{"formula": "Ni2Te", "sg": "Cmcm", "xc": "PBEsol+DMFT", "largest lasting magnetic moment of any d shell in the paramagnetic regime [μ_B]": 0.160, "largest instantaneous d-shell magnetic moment [μ_B]": 1.009, "mass enhancement m*/m": 1.565}
{"formula": "TiRuO3", "sg": "#148", "xc": "PBEsol+DMFT", "largest lasting magnetic moment of any d shell in the paramagnetic regime [μ_B]": 0.013, "largest instantaneous d-shell magnetic moment [μ_B]": 1.141}
{"formula": "TiTaWGa", "sg": "#216", "xc": "PBEsol+DMFT", "largest lasting magnetic moment of any d shell in the paramagnetic regime [μ_B]": 0.075, "largest instantaneous d-shell magnetic moment [μ_B]": 1.589, "mass enhancement m*/m": 1.045}
{"formula": "Sc3CoIn2", "sg": "#123", "case": "-1.2% isotropic strain within the (110) plane", "xc": "PBEsol+DMFT", "largest lasting magnetic moment of any d shell in the paramagnetic regime [μ_B]": 0.513, "largest instantaneous d-shell magnetic moment [μ_B]": 1.488, "mass enhancement m*/m": 1.323}
{"formula": "Mo2Si3C5", "sg": "#160", "case": "-1% isotropic strain within the (0001) plane", "xc": "PBEsol+DMFT", "largest lasting magnetic moment of any d shell in the paramagnetic regime [μ_B]": 0.220, "largest instantaneous d-shell magnetic moment [μ_B]": 1.739, "mass enhancement m*/m": 1.146}
{"formula": "Hf2Ti2O", "sg": "#123", "xc": "PBEsol+DMFT", "largest lasting magnetic moment of any d shell in the paramagnetic regime [μ_B]": 0.139, "largest instantaneous d-shell magnetic moment [μ_B]": 1.600, "mass enhancement m*/m": 1.130}
{"formula": "VSnTaS6", "sg": "#156", "xc": "PBEsol+DMFT", "largest lasting magnetic moment of any d shell in the paramagnetic regime [μ_B]": 1.005, "largest instantaneous d-shell magnetic moment [μ_B]": 1.985, "mass enhancement m*/m": 1.802}
{"formula": "LaRhBiO6", "sg": "#149", "xc": "PBEsol+DMFT", "largest lasting magnetic moment of any d shell in the paramagnetic regime [μ_B]": 0.695, "largest instantaneous d-shell magnetic moment [μ_B]": 1.432, "mass enhancement m*/m": 2.065}